| Formula | Space group | System | Method | Calculated largest gap near E_F [eV] | Calculated occupied-unoccupied gap [eV] | Total spin moment m_s of the cell [μB] | max. atomic spin moment m_s [μB] |
|---|---|---|---|---|---|---|---|
| HfZrPtS6 | P3m1 | As substituting for S (site 5 of 6), 1 in 24 | HISS | 0.735 | 0.735 | 1 | 0.236 |